Simulation summary

MACE-MPA-0+D3(BJ) (machine-learned potential) predicts that ordered In$_{0.5}$Ga$_{0.1}$Al$_{0.4}$P in Pm has a longitudinal speed of sound in a polycrystal of 5.841 km/s, a transverse speed of sound in a polycrystal of 3.056 km/s and an elastic Debye temperature of 358.3 K.
DFT (PBEsol) predicts that PbGe$_{2}$Si$_{3}$C$_{6}$ in P31m has a longitudinal speed of sound in a polycrystal of 7.980 km/s, a transverse speed of sound in a polycrystal of 4.913 km/s and an elastic Debye temperature of 706.0 K.
GFN1-xTB (tight binding) gives SnSi$_{2}$Ge$_{3}$ in Cmc2$_{1}$ a longitudinal speed of sound in a polycrystal of 5.166 km/s, a transverse speed of sound in a polycrystal of 2.697 km/s and an elastic Debye temperature of 309.7 K.
MACE-MPA-0 (machine-learned potential) gives SnGe$_{2}$Si$_{9}$ in P31m a longitudinal speed of sound in a polycrystal of 6.660 km/s, a transverse speed of sound in a polycrystal of 3.780 km/s and an elastic Debye temperature of 446.4 K.